Simulation summary

According to r²SCAN, a (001) slab of InMoZr2 (#123) (remark: on the Zr side of (001), next to Zr) has a r²SCAN barrier height ΔE‡ for dissociating adsorbed NH3 of 0.72 eV and a r2SCAN transition-state energy for NH3 dissociation of -0.224 eV.
According to r²SCAN, a (310) slab of BiSn5La8 (#82) (remark: on the first side of (310), next to La) has a r²SCAN barrier height ΔE‡ for dissociating adsorbed NH3 of 0.57 eV, an adsorption energy ΔE_ads of NH3 dissociated into neighboring fragments, calculated with r2SCAN of -2.74 eV and a r2SCAN transition-state energy for NH3 dissociation of -0.49 eV.
According to r²SCAN, the (101) surface of ScCoSi (Pnma) (remark: on (101), N next to Sc, H to Co and Sc) has a r²SCAN barrier height ΔE‡ for dissociating adsorbed NH3 of 0.62 eV and a r2SCAN transition-state energy for NH3 dissociation of -0.486 eV.
According to r²SCAN, a (001) slab of NbTiB2 (#38) (remark: on the Nb side of (001), next to Nb) has a r²SCAN barrier height ΔE‡ for dissociating adsorbed NH3 of 0.51 eV, an adsorption energy ΔE_ads of NH3 dissociated into neighboring fragments, calculated with r2SCAN of -2.48 eV and a r2SCAN transition-state energy for NH3 dissociation of -0.566 eV.
According to r²SCAN, the (10-12) surface of Pr3P2Se (P-3m1) (remark: on (10−12), N next to Pr, H to P and Pr) has a r²SCAN barrier height ΔE‡ for dissociating adsorbed NH3 of 1.27 eV, a dissociative adsorption barrier of gas-phase NH3 (r2SCAN) of 0.40 eV, an adsorption energy ΔE_ads of NH3 dissociated into neighboring fragments, calculated with r2SCAN of 0.27 eV and a r2SCAN transition-state energy for NH3 dissociation of 0.401 eV.
According to r²SCAN, the (010) surface of Th2Co2Tl (Cmmm) (remark: on the Th side of (010), N next to Th, H to Co and Th) has a r²SCAN barrier height ΔE‡ for dissociating adsorbed NH3 of 0.60 eV, an adsorption energy ΔE_ads of NH3 dissociated into neighboring fragments, calculated with r2SCAN of -1.65 eV and a r2SCAN transition-state energy for NH3 dissociation of -0.043 eV.
According to r²SCAN, a (0001) slab of ZnTi4N2 (#194) (remark: on the Ti side of (0001), next to Ti) has a r²SCAN barrier height ΔE‡ for dissociating adsorbed NH3 of 0.31 eV, a r2SCAN transition-state energy for NH3 dissociation of -0.568 eV and an adsorption energy ΔE_ads of NH3 dissociated into neighboring fragments, calculated with r2SCAN of -3.21 eV.
According to r²SCAN, a (110) slab of V2TiN (#129) (remark: on (110), next to V) has a r²SCAN barrier height ΔE‡ for dissociating adsorbed NH3 of 0.60 eV, a r2SCAN transition-state energy for NH3 dissociation of -0.428 eV and an adsorption energy ΔE_ads of NH3 dissociated into neighboring fragments, calculated with r2SCAN of -2.34 eV.